Calculated properties

Compound, Symmetry, System, Method, Remark, Surface formation energy [J/m²]
aluminum tantalate, "I41/a, tetragonal", (001) slab, r2SCAN, -, 0.82
stannite-type Cu2HgSiTe4, -, (001) slab, r2SCAN, -, 0.32
Cu2 Li2 Nb1 Ni9 Sb4, "I4/mmm, tetragonal", "(001) slab, no spin", r2SCAN, -, 0.29
Co3AlO6, R3, "(0001) surface, no spin", r2SCAN, may be polar, 2.28
Ba2GaNbO6, P-3m1, (10-10) surface, r2SCAN, -, 1.23
As1 Cu1 Ga2 O6, "C2/c, monoclinic", (021) slab, r2SCAN, may be polar, 0.94
Ba4 Cu5 La2 O14 Ti1, "P4/mmm, tetragonal", (001) slab, r2SCAN, -, 0.73
Cu2 Ni1 Si1, "I-4m2, tetragonal", "(111) slab, no spin", r2SCAN, -, 1.70
Nb11VB23H, Cm, (10-2) surface, r2SCAN, -, 2.00
BeGaB3O7, Pnna, (102) surface, r2SCAN, -, 1.38
Ga2 Ge1 O5, "C2/c, monoclinic", (31-4) slab, r2SCAN, -, 1.21
La3 S12 Sb4 Sn1, "P1, triclinic", (100) slab, r²SCAN+rVV10, -, 0.42
Os3 W1 Zr2, "R-3m, rhombohedral", (10-11) slab, r2SCAN, -, 2.79
ordered AlSb0.5As0.5, "I-42d, tetragonal", (211) slab, r²SCAN+rVV10, -, 0.94
Ba1 Gd1 O2, "R-3m, rhombohedral", (10-11) slab, r2SCAN, -, 0.64
Al1 Be1 Ga1 O4, "Imma, orthorhombic", (110) slab, r2SCAN, may be polar, 2.21
BeGaAlGeN4, Pc, (110) surface, r2SCAN, -, 1.94
Hf4 In1 S8, "R-3m, rhombohedral", (0001) slab, r2SCAN, -, 0.04
ScAl3C3, P63/mmc, (0001) surface, r2SCAN, may be polar, 1.95
Ge8 In2 N14 Pb1 Sr1, "P3, trigonal", (01-13) slab, r2SCAN, may be polar, 1.72
Au2 Cu1 Zr6, "P-62m, hexagonal", (0001) slab, r2SCAN, -, 1.55
S6 Ta2 W1, "P63/mcm, hexagonal", (0001) slab, PBEsol, -, 0.04
Ca2ZnSb2, I-42d, (001) surface, r²SCAN+rVV10, may be polar, 0.94
Cu4 Mg1 Sc3, "Im-3m, cubic", (211) slab, r2SCAN, -, 1.47
ordered Sn0.0625Ge0.5625Si0.375, "F-43m, cubic", (100) slab, r2SCAN, may be polar, 1.20
Al2 Pd2 Pt3, "Ibam, orthorhombic", (130) slab, r2SCAN, -, 1.64
Cs1 Cu1 Ni12 Sb2 Zn9, "P4/mmm, tetragonal", "(001) slab, no spin", r2SCAN, -, 0.24
chalcopyrite ZnSnP2, I-42d, (001) surface, r²SCAN+rVV10, may be polar, 1.20
Ga3O3N, R-3m, (02-21) surface, r2SCAN, may be polar, 1.92
Ir1 Os3, "P63/mmc, hexagonal", (10-10) slab, r2SCAN, -, 3.40
Ba1 Be1 O2, "Cmcm, orthorhombic", (100) slab, r2SCAN, -, 0.30
Al1 Pt5 Ti1, "P4/mmm, tetragonal", (113) slab, r2SCAN, -, 2.04